Computed values

1. initially bare GaN(10-10), after replacing 2 N by 3 O at 3.0 places per nm², 0.99 nm² cell: r2SCAN+rVV10 mean Bader charge of added O bonded to 3 Ga -1.32 e, d(O-Ga), mean for added O bonded to 3 Ga 1.900 Å